Relaxed structures from a DFT study of these cases:
- the Al-N pair (Al on Rh's site and interstitial N) in Rh (Fm-3m); 108-site supercell
- Al on Rh's site in Rh (Fm-3m); 108-site supercell
- interstitial N in Rh (Fm-3m); 108-site supercell

They can include metastable forms, forms that only their symmetry keeps from distorting, and reference structures, such as a clean host or a free molecule. Many lattices were held, and may come from another functional. Learned potentials proposed many of the starting structures, and made any amorphous part.

A supercell with Al in place of Rh and interstitial N (1 Al, 1 N and 107 Rh atoms), relaxed in r2SCAN:
109
Lattice="0 -11.4155 0 -11.4155 0 0 0 0 -11.4155" pbc="T T T"
Al 0 -9.674 -9.513
Rh -7.604 -9.532 -9.513
Rh -3.812 -9.532 -9.513
Rh -9.412 -7.625 -9.513
Rh -5.708 -7.614 -9.513
Rh -2.004 -7.625 -9.513
N 0 -7.599 -9.513
Rh -7.594 -5.687 -9.513
Rh -3.821 -5.687 -9.513
Rh 0 -5.625 -9.513
Rh -9.504 -3.795 -9.513
Rh -5.708 -3.802 -9.513
Rh -1.911 -3.795 -9.513
Rh -7.598 -1.914 -9.513
Rh -3.817 -1.914 -9.513
Rh 0 -1.895 -9.513
Rh -9.507 -0.007 -9.513
Rh -5.708 -0.001 -9.513
Rh -1.908 -0.007 -9.513
Rh -9.507 -9.535 -7.604
Rh -5.708 -9.52 -7.605
Rh -1.909 -9.535 -7.604
Rh -7.605 -7.611 -7.601
Rh -3.811 -7.611 -7.601
Rh -9.482 -5.679 -7.579
Rh -5.708 -5.706 -7.605
Rh -1.933 -5.679 -7.579
Rh -7.602 -3.799 -7.607
Rh -3.814 -3.799 -7.607
Rh 0 -3.795 -7.601
Rh -9.507 -1.901 -7.604
Rh -5.708 -1.903 -7.607
Rh -1.909 -1.901 -7.604
Rh -7.609 -0.003 -7.608
Rh -3.806 -0.003 -7.608
Rh 0 -0.007 -7.604
Rh 0 -7.625 -7.509
Rh -7.591 -9.516 -5.688
Rh -3.825 -9.516 -5.688
Rh 0 -9.532 -5.701
Rh -9.503 -7.611 -5.702
Rh -5.708 -7.609 -5.713
Rh -1.912 -7.611 -5.702
Rh -7.603 -5.708 -5.7
Rh -3.813 -5.708 -5.7
Rh 0 -5.687 -5.692
Rh -9.509 -3.799 -5.699
Rh -5.708 -3.803 -5.703
Rh -1.906 -3.799 -5.699
Rh -7.611 -1.902 -5.708
Rh -3.805 -1.902 -5.708
Rh 0 -1.914 -5.695
Rh -9.51 -0.003 -5.706
Rh -5.708 -0.009 -5.705
Rh -1.905 -0.003 -5.706
Rh -9.508 -9.52 -3.805
Rh -5.708 -9.513 -3.805
Rh -1.907 -9.52 -3.805
Rh -7.616 -7.609 -3.805
Rh -3.8 -7.609 -3.805
Rh 0 -7.614 -3.805
Rh -9.508 -5.706 -3.805
Rh -5.708 -5.71 -3.805
Rh -1.908 -5.706 -3.805
Rh -7.606 -3.803 -3.805
Rh -3.81 -3.803 -3.805
Rh 0 -3.802 -3.805
Rh -9.51 -1.903 -3.805
Rh -5.708 -1.904 -3.805
Rh -1.906 -1.903 -3.805
Rh -7.608 -0.009 -3.805
Rh -3.808 -0.009 -3.805
Rh 0 -0.001 -3.805
Rh -7.591 -9.516 -1.922
Rh -3.825 -9.516 -1.922
Rh 0 -9.532 -1.909
Rh -9.503 -7.611 -1.908
Rh -5.708 -7.609 -1.897
Rh -1.912 -7.611 -1.908
Rh -7.603 -5.708 -1.91
Rh -3.813 -5.708 -1.91
Rh 0 -5.687 -1.919
Rh -9.509 -3.799 -1.911
Rh -5.708 -3.803 -1.907
Rh -1.906 -3.799 -1.911
Rh -7.611 -1.902 -1.902
Rh -3.805 -1.902 -1.902
Rh 0 -1.914 -1.915
Rh -9.51 -0.003 -1.904
Rh -5.708 -0.009 -1.905
Rh -1.905 -0.003 -1.904
Rh 0 -7.625 -0.101
Rh -9.507 -9.535 -0.006
Rh -5.708 -9.52 -0.005
Rh -1.909 -9.535 -0.006
Rh -7.605 -7.611 -0.01
Rh -3.811 -7.611 -0.01
Rh -9.482 -5.679 -0.031
Rh -5.708 -5.706 -0.005
Rh -1.933 -5.679 -0.031
Rh -7.602 -3.799 -0.004
Rh -3.814 -3.799 -0.004
Rh 0 -3.795 -0.009
Rh -9.507 -1.901 -0.006
Rh -5.708 -1.903 -0.003
Rh -1.909 -1.901 -0.006
Rh -7.609 -0.003 -0.003
Rh -3.806 -0.003 -0.003
Rh 0 -0.007 -0.006

A supercell with Al in place of Rh and interstitial N (1 Al, 1 N and 107 Rh atoms), relaxed in r2SCAN:
109
Lattice="0 -11.4155 0 -11.4155 0 0 0 0 -11.4155" pbc="T T T"
Rh -9.514 -9.511 -11.414
Rh -11.413 -7.612 -11.414
Rh -1.882 -11.395 -9.602
Rh -9.507 -11.411 -9.528
Rh -5.719 -11.414 -9.527
Al -11.383 -9.481 -9.545
Rh -7.617 -9.507 -9.519
Rh -3.835 -9.479 -9.546
Rh -9.514 -7.612 -9.515
Rh -5.716 -7.603 -9.515
Rh -1.898 -7.605 -9.528
Rh -11.41 -5.715 -9.519
Rh -7.599 -5.697 -9.513
Rh -3.82 -5.697 -9.519
Rh -9.506 -3.813 -9.515
Rh -5.718 -3.816 -9.514
Rh -1.901 -3.816 -9.527
Rh -11.382 -1.932 -9.546
Rh -7.6 -1.918 -9.519
Rh -3.844 -1.941 -9.545
Rh -11.326 -11.395 -7.631
Rh -9.507 -9.498 -7.615
Rh -5.719 -9.499 -7.612
Rh -1.882 -9.424 -7.631
Rh -11.401 -7.605 -7.615
Rh -7.613 -7.61 -7.611
Rh -3.81 -7.607 -7.611
Rh -9.513 -5.711 -7.611
Rh -5.706 -5.71 -7.607
Rh -1.904 -5.711 -7.609
Rh -11.401 -3.816 -7.612
Rh -7.612 -3.803 -7.607
Rh -3.817 -3.813 -7.609
Rh -1.902 -2.01 -7.611
Rh -9.51 -1.908 -7.611
Rh -5.716 -1.915 -7.609
Rh -7.614 -0.001 -7.609
Rh -3.913 0 -7.611
N -1.919 -0.016 -7.594
Rh -11.382 -9.479 -5.678
Rh -7.6 -9.507 -5.693
Rh -3.844 -9.481 -5.669
Rh -9.504 -7.602 -5.708
Rh -5.715 -7.599 -5.706
Rh -1.902 -7.607 -5.703
Rh -11.41 -5.697 -5.693
Rh -7.612 -5.709 -5.712
Rh -3.807 -5.71 -5.706
Rh -9.502 -3.812 -5.706
Rh -5.716 -3.813 -5.705
Rh -1.904 -3.813 -5.696
Rh -11.383 -1.941 -5.669
Rh -7.612 -1.904 -5.706
Rh -3.838 -1.935 -5.675
Rh -9.51 0 -5.703
Rh -5.716 -0.001 -5.696
Rh -1.902 0 -5.6
Rh -11.401 -11.414 -3.794
Rh -9.506 -9.511 -3.797
Rh -5.718 -9.512 -3.795
Rh -1.901 -9.499 -3.794
Rh -11.414 -7.603 -3.797
Rh -7.61 -7.603 -3.802
Rh -3.807 -7.599 -3.798
Rh -9.506 -5.707 -3.802
Rh -5.71 -5.706 -3.803
Rh -1.905 -5.71 -3.807
Rh -11.414 -3.816 -3.795
Rh -7.608 -3.808 -3.803
Rh -3.808 -3.813 -3.797
Rh -9.502 -1.905 -3.798
Rh -5.716 -1.905 -3.797
Rh -1.904 -1.915 -3.797
Rh -7.612 -0.003 -3.807
Rh -3.817 -0.001 -3.797
Rh -11.41 -9.507 -1.896
Rh -7.599 -9.513 -1.913
Rh -3.82 -9.507 -1.913
Rh -9.51 -7.607 -1.899
Rh -5.711 -7.603 -1.903
Rh -1.902 -7.61 -1.9
Rh -7.613 -5.71 -1.9
Rh -3.801 -5.709 -1.901
Rh 0 -5.697 -1.913
Rh -9.506 -3.808 -1.903
Rh -5.71 -3.808 -1.905
Rh -1.905 -3.803 -1.901
Rh -11.41 -1.918 -1.913
Rh -7.612 -1.899 -1.901
Rh -3.807 -1.904 -1.901
Rh -9.513 0 -1.9
Rh -5.706 -0.003 -1.901
Rh -1.904 -0.001 -1.899
Rh -11.401 -11.411 -0.006
Rh -5.716 -9.511 -0.007
Rh -1.898 -9.498 -0.006
Rh -7.614 -7.607 -0.003
Rh -3.805 -7.602 -0.009
Rh -9.51 -5.711 -0.003
Rh -5.711 -5.707 -0.007
Rh -1.902 -5.711 0
Rh -11.414 -3.813 -0.007
Rh -7.61 -3.808 -0.007
Rh -3.807 -3.812 -0.011
Rh -9.504 -1.902 -0.009
Rh -5.715 -1.905 -0.011
Rh -1.902 -1.908 -0.003
Rh -7.613 0 0
Rh -3.81 0 -0.003

A supercell with Al in place of Rh and interstitial N (1 Al, 1 N and 107 Rh atoms), relaxed in r2SCAN:
109
Lattice="0 -11.4155 0 -11.4155 0 0 0 0 -11.4155" pbc="T T T"
Rh -9.487 -9.543 -11.376
Rh -5.708 -9.518 -11.409
Rh -1.928 -9.543 -11.376
Rh -7.607 -7.61 -11.403
Rh -3.809 -7.61 -11.403
Rh -9.483 -5.679 -11.385
Rh -5.708 -5.703 -11.413
Rh -1.932 -5.679 -11.385
Rh 0 -3.796 -11.401
Rh -9.507 -1.901 -11.411
Rh -1.909 -1.901 -11.411
Rh 0 -0.002 -11.394
Rh 0 -7.624 -11.293
Rh -7.608 -9.516 -9.504
Rh -3.808 -9.516 -9.504
Al 0 -9.529 -9.5
Rh -9.509 -7.62 -9.504
Rh -5.708 -7.611 -9.513
Rh -1.906 -7.62 -9.504
Rh -7.593 -5.697 -9.504
Rh -3.822 -5.697 -9.504
Rh 0 -5.7 -9.502
Rh -9.512 -3.799 -9.505
Rh -5.708 -3.802 -9.51
Rh -1.904 -3.799 -9.505
Rh -7.597 -1.913 -9.51
Rh -3.819 -1.913 -9.51
Rh 0 -1.897 -9.513
Rh -9.517 -0.002 -9.507
Rh -5.708 -0.002 -9.51
Rh -1.899 -0.002 -9.507
Rh 0 -11.407 -7.62
Rh -9.517 -9.517 -7.621
Rh -5.708 -9.511 -7.613
Rh -1.899 -9.517 -7.621
Rh -7.613 -7.61 -7.609
Rh -3.803 -7.61 -7.609
Rh 0 -7.617 -7.617
Rh -9.508 -5.705 -7.609
Rh -5.708 -5.709 -7.605
Rh -1.908 -5.705 -7.609
Rh -7.607 -3.802 -7.607
Rh -3.809 -3.802 -7.607
Rh 0 -3.805 -7.612
Rh -9.513 -1.9 -7.611
Rh -5.708 -1.903 -7.608
Rh -1.902 -1.9 -7.611
Rh -7.609 -0.003 -7.61
Rh -3.807 -0.003 -7.61
Rh -7.592 -9.515 -5.705
Rh -3.823 -9.515 -5.705
Rh 0 -9.525 -5.722
Rh -9.502 -7.611 -5.719
Rh -5.708 -7.607 -5.706
Rh -1.913 -7.611 -5.719
Rh -7.605 -5.708 -5.716
Rh -3.811 -5.708 -5.716
Rh 0 -5.685 -5.705
Rh -9.508 -3.797 -5.715
Rh -5.708 -3.802 -5.708
Rh -1.907 -3.797 -5.715
Rh -7.609 -1.901 -5.714
Rh -3.806 -1.901 -5.714
Rh 0 -1.909 -5.7
Rh -9.51 -0.006 -5.72
Rh -5.708 -0.007 -5.712
Rh -1.906 -0.006 -5.72
Rh 0 -7.61 -3.905
Rh -9.482 -9.546 -3.837
Rh -5.708 -9.518 -3.811
Rh -1.934 -9.546 -3.837
Rh -7.603 -7.607 -3.816
Rh -3.813 -7.607 -3.816
Rh -9.481 -5.676 -3.835
Rh -5.708 -5.701 -3.809
Rh -1.935 -5.676 -3.835
Rh -7.602 -3.797 -3.807
Rh -3.813 -3.797 -3.807
Rh 0 -3.79 -3.823
Rh -9.505 -1.902 -3.81
Rh -5.708 -1.903 -3.804
Rh -1.91 -1.902 -3.81
Rh -7.603 -0.011 -3.808
Rh -3.813 -0.011 -3.808
Rh 0 -0.008 -3.818
Rh 0 -9.618 -1.898
Rh -7.589 -9.524 -1.915
Rh -3.826 -9.524 -1.915
Rh -9.412 -7.611 -1.899
Rh -5.708 -7.608 -1.901
Rh -2.003 -7.611 -1.899
N 0 -7.611 -1.894
Rh -7.604 -5.697 -1.9
Rh -3.812 -5.697 -1.9
Rh 0 -5.599 -1.908
Rh -9.501 -3.797 -1.904
Rh -5.708 -3.806 -1.905
Rh -1.915 -3.797 -1.904
Rh -7.613 -1.902 -1.901
Rh -3.802 -1.902 -1.901
Rh 0 -1.912 -1.913
Rh -9.502 -0.007 -1.899
Rh -5.708 -0.003 -1.904
Rh -1.913 -0.007 -1.899
Rh -7.602 -3.798 0
Rh -3.813 -3.798 0
Rh -5.708 -1.903 -0.004
Rh -7.605 -0.008 0.001
Rh -3.81 -0.008 0.001
